Simulation summary

According to DFT-PBEsol, YSc3Ru6Ni2 in R3m, #160 has a density of states within about 0.4 eV of the Fermi energy of 0.852 states/eV per atom.